Simulation summary

When YGa2 (P6/mmm, no. 191) is calculated with r²SCAN, for the best-conducting or the mean polarisation, the lowest plasmon energy ħω_p (highest-conductivity or averaged polarization) is 14.08 eV.
When CaCdTl4 (Cmmm) (wavelength: 300, thickness: 10) is calculated with PBEsol, for the best-conducting or the mean polarisation, the lowest plasmon energy ħω_p (highest-conductivity or averaged polarization) is 9.47 eV.
When AcBiSe (I4/mmm, no. 139) is calculated with r²SCAN, for the best-conducting or the mean polarisation (remark: above a zero of ε1 at 2.15 eV that is too damped to count), the lowest plasmon energy ħω_p (highest-conductivity or averaged polarization) is 11.78 eV.
When AgNb2S4 (P3m1, no. 156) is calculated with r²SCAN, for the best-conducting or the mean polarisation, the lowest plasmon energy ħω_p (highest-conductivity or averaged polarization) is 0.83 eV.
We ran r²SCAN+rVV10, for the best-conducting or the mean polarisation on CaCuSb2 (P4/nmm, no. 129) and found that its lowest plasmon energy ħω_p (highest-conductivity or averaged polarization) is 2.53 eV.
When Ir4GeP (P4/mmm, no. 123) is calculated with r²SCAN, for the best-conducting or the mean polarisation, the lowest plasmon energy ħω_p (highest-conductivity or averaged polarization) is 22.44 eV.
We ran PBE, for the best-conducting or the mean polarisation on Sr3Tl2Ge (Cmcm) (wavelength: 633, thickness: 10) and found that its lowest plasmon energy ħω_p (highest-conductivity or averaged polarization) is 9.89 eV.
We ran r²SCAN, for the best-conducting or the mean polarisation on ScPt2In (Fm-3m) (remark: above a zero of ε1 at 2.43 eV that is too damped to count) and found that its lowest plasmon energy ħω_p (highest-conductivity or averaged polarization) is 12.52 eV.
We ran PBEsol, for the best-conducting or the mean polarisation on Sc5Mo4Ru6 (I4/mmm) (wavelength: 633, thickness: 10) (remark: above a zero of ε1 at 1.51 eV that is too damped to count) and found that its lowest plasmon energy ħω_p (highest-conductivity or averaged polarization) is 10.96 eV.
When BaMg2SnBi (P4/nmm, no. 129) (wavelength: 633, thickness: 10) is calculated with r²SCAN+rVV10, for the best-conducting or the mean polarisation (remark: above a zero of ε1 at 1.30 eV that is too damped to count), the lowest plasmon energy ħω_p (highest-conductivity or averaged polarization) is 11.02 eV.
We ran r²SCAN, for the best-conducting or the mean polarisation on Ti3PO2 (P-3m1, no. 164) (remark: above a zero of ε1 at 3.86 eV that is too damped to count) and found that its lowest plasmon energy ħω_p (highest-conductivity or averaged polarization) is 16.00 eV.
When ThPd2Si2 (I4/mmm, no. 139) is calculated with r²SCAN, for the best-conducting or the mean polarisation, the lowest plasmon energy ħω_p (highest-conductivity or averaged polarization) is 15.35 eV.
We ran r²SCAN+rVV10, for the best-conducting or the mean polarisation on CaInSn3Sb3 (Pm-3m) and found that its lowest plasmon energy ħω_p (highest-conductivity or averaged polarization) is 14.33 eV.
We ran PBEsol, for the best-conducting or the mean polarisation on LuIr2Be2 (I4/mmm) (wavelength: 633, thickness: 10) (remark: above a zero of ε1 at 1.11 eV that is too damped to count) and found that its lowest plasmon energy ħω_p (highest-conductivity or averaged polarization) is 10.79 eV.
When LiCuSn (P63/mmc) (wavelength: 250, thickness: 10) is calculated with PBEsol, for the best-conducting or the mean polarisation, the lowest plasmon energy ħω_p (highest-conductivity or averaged polarization) is 12.80 eV.
We ran PBEsol, for the best-conducting or the mean polarisation on Li3MgPd2Si2 (R3m, no. 160) (wavelength: 633, thickness: 10) and found that its lowest plasmon energy ħω_p (highest-conductivity or averaged polarization) is 2.45 eV.